Calculated properties

compound; space group; system; functional; remark; result
ScNbO4; Cmc2_1; +2.4% (001) biaxial strain, out-of-plane dimension fixed; DFT (PBEsol); -; "energy relative to the unstrained cell 13.84 meV/atom; mean in-plane stress, positive in tension 6.992 GPa"
rhombohedral LaAlO3; R-3c; +2.4% biaxial strain in the (10-10) plane, other dimensions held; PET-MAD-S 1.6 (machine-learned potential); -; "energy relative to the unstrained cell 15.92 meV/atom; mean in-plane stress, positive in tension 9.406 GPa"
Cd2Sn2As2BiSb; C2; uniaxial strain ε = +2.4% along [100]; r2SCAN meta-GGA; -; "energy relative to the unstrained cell 2.641 meV/atom; uniaxial stress, positive in tension 1.110 GPa"
MgWS4; P2/c; (100)-plane biaxial strain: -1.5%; DFT (PBEsol); -; "energy relative to the unstrained cell 2.758 meV/atom; mean in-plane stress, positive in tension -1.470 GPa"
Fr2LuAgBr6; Fm-3m; uniaxial strain ε = +0.75% along [110]; r²SCAN+D3(BJ)-ATM; -; "energy relative to the unstrained cell 0.167 meV/atom; uniaxial stress, positive in tension 0.205 GPa"
MgGeO3; P2_1/m; (001)-plane biaxial strain: +2.4%; SevenNet-0+D3(BJ) (machine-learned potential); -; "energy relative to the unstrained cell 9.611 meV/atom; mean in-plane stress, positive in tension 5.282 GPa"
PbSn4SeTe4; I4mm; +3% (100) biaxial strain, out-of-plane dimension fixed; r2SCAN meta-GGA; -; "energy relative to the unstrained cell 12.17 meV/atom; mean in-plane stress, positive in tension 1.876 GPa"
Ba2LuPO6; Fm-3m; +1.6% (001) biaxial strain, out-of-plane dimension fixed; optPBE-vdW; -; "energy relative to the unstrained cell 6.584 meV/atom; mean in-plane stress, positive in tension 5.272 GPa"
Ga3Al3P2Sb4; P3m1; uniaxial strain ε = -1.5% along [11-20]; r2SCAN meta-GGA; -; "energy relative to the unstrained cell 1.589 meV/atom; uniaxial stress, positive in tension -1.420 GPa"
AlB2N3; P6_3mc; (0001)-plane biaxial strain: -1.5%; PET-OMat-S (machine-learned potential); -; "energy relative to the unstrained cell 7.440 meV/atom; mean in-plane stress, positive in tension -10.93 GPa"
ordered Cd0.5Zn0.5Te; Pmm2; (001)-plane biaxial strain: +2%; PET-OMat-S (machine-learned potential); -; "energy relative to the unstrained cell 3.549 meV/atom; mean in-plane stress, positive in tension 0.857 GPa"
GaAlN2; R-3m; +2.25% uniaxial strain along [0001], other dimensions held; SCAN+rVV10; -; "energy relative to the unstrained cell 8.702 meV/atom; uniaxial stress, positive in tension 14.54 GPa"
AlB2P2As; Imm2; (100)-plane biaxial strain: +0.5%; DFT (PBEsol); -; "energy relative to the unstrained cell 0.670 meV/atom; mean in-plane stress, positive in tension 1.491 GPa"
2H-SiC; -; uniaxial strain ε = +0.8% along [1-100]; r2SCAN meta-GGA; -; "energy relative to the unstrained cell 1.024 meV/atom; uniaxial stress, positive in tension 4.053 GPa"
NaRuF6; R-3; (0001)-plane biaxial strain: -0.5%; PET-OMat-S (machine-learned potential); doubtful: it relaxed to a cell whose proportions differ from the given one's by over 8%; "energy relative to the unstrained cell -0.007 meV/atom; mean in-plane stress, positive in tension 0.003 GPa"
AlN; P42/mnm; +2% biaxial strain in the (110) plane, other dimensions held; DFT-LDA; -; "energy relative to the unstrained cell 12.95 meV/atom; mean in-plane stress, positive in tension 9.358 GPa"
Si2N2O; Cmc21; +1.6% biaxial strain in the (100) plane; DFT (PBEsol); -; "energy relative to the unstrained cell 5.368 meV/atom; mean in-plane stress, positive in tension 4.496 GPa"
InAuNiSn; P3m1; +1.5% biaxial strain in the (11-20) plane; OFR2; doubtful; energy relative to the unstrained cell 3.345 meV/atom
Ag2CuAsTe4; I-4; (110)-plane biaxial strain: -1%; HISS; -; "energy relative to the unstrained cell 1.413 meV/atom; mean in-plane stress, positive in tension -0.763 GPa"
zinc-blende MgSe; F-43m; +2% biaxial strain in the (110) plane; r2SCAN meta-GGA; -; "energy relative to the unstrained cell 5.525 meV/atom; mean in-plane stress, positive in tension 1.707 GPa"
WP2; C2/m; uniaxial strain ε = +3% along [100]; PET-MAD-S 1.6 (machine-learned potential); -; "energy relative to the unstrained cell 10.02 meV/atom; uniaxial stress, positive in tension 6.770 GPa"
RbTlPdF3Br; Pm; (001)-plane biaxial strain: -2%; DFT (PBEsol); -; "energy relative to the unstrained cell 2.512 meV/atom; mean in-plane stress, positive in tension -0.925 GPa"
Hg4SSeTe2; I-42m; +2.4% uniaxial strain along [110], other dimensions held; r2SCAN meta-GGA; -; "energy relative to the unstrained cell 3.838 meV/atom; uniaxial stress, positive in tension 1.610 GPa"
ordered W0.5Mo0.5S2; P-6m2; +4.5% (0001) biaxial strain, out-of-plane dimension fixed; rev-vdW-DF2; -; "energy relative to the unstrained cell 59.16 meV/atom; mean in-plane stress, positive in tension 10.74 GPa"